Within r²SCAN molecular dynamics, the recoil ejection of F from the surface of initially clean asymmetric-dimer Ge(100)-p(2×2) with HF added to a coverage of 3.1 × 10¹⁴ cm⁻² (kick along the outward normal to the F atom, which has 1 F-Ge bond to the surface and is outermost, 1.28 nm² cell at 0 K, one trajectory after a recoil of 5.242 eV) is found to have an out-of-plane kinetic energy of the fluorine atom at 7.74 fs of 3.93 eV, an out-of-plane kinetic energy of the fluorine atom at 16.64 fs of 2.51 eV, an out-of-plane kinetic energy of the fluorine atom at 27.14 fs of 1.62 eV, an out-of-plane kinetic energy of the fluorine atom at 40.64 fs of 1.12 eV and an out-of-plane kinetic energy of the fluorine atom at 57.14 fs of 0.85 eV.